Computed values

## atomic nitrogen adsorbed on the clean (0001) facet of Co, coverage 1.19 per nm²
r²SCAN+rVV10 results
length of the shortest adsorbate-to-surface N-Co bond: 1.78 Å